First-principles data

[hybrid DFT (HSE06)] Ga6P2As3Sb (space group Cm): calculated direct gap E_g,dir = 1.106 eV
[HSE06+D3] NbTeSeI₂ (space group C2/m, #12): calculated direct gap E_g,dir = 1.731 eV
[HSE12] MgCdHg₂Te₄ (space group R3m, #160), (112̄0) surface plane, 4.6 Å slab: calculated direct gap E_g,dir = 2.696 eV
[HSEsol] Zn₂GeTe₄ (space group I4̄2m, #121), (101) surface plane, 16.0 Å slab: calculated direct gap E_g,dir = 1.733 eV